First-principles data

reaction of Ta(NH2)2F3 with NH3 to form Ta(NH2)3F2 and HF in the gas phase by ωB97X-D3(BJ) -> Ta-F distance (reacting bond in the first reactant) 1.89 Å, Ta-F Mayer bond order (reacting bond in the first reactant) 1.00, Hirshfeld charge on the Ta in the first reactant 0.88 e, H-N distance (reacting bond in the second reactant) 1.01 Å, H-N Mayer bond order (reacting bond in the second reactant) 1.00
pre-reaction complex of the gas-phase protolysis Ta(OH)F4 + H2O → Ta(OH)2F3 + HF, spin multiplicity 1 by ωB97X-D3(BJ) -> Ta-F distance (bond that the reaction breaks) 1.90 Å, Ta-F Mayer bond order (bond that the reaction breaks) 0.97, H-O distance (bond that the reaction breaks) 0.97 Å, H-O Mayer bond order (bond that the reaction breaks) 0.96, Ta-O distance (bond that the reaction forms) 2.29 Å, Ta-O Mayer bond order (bond that the reaction forms) 0.35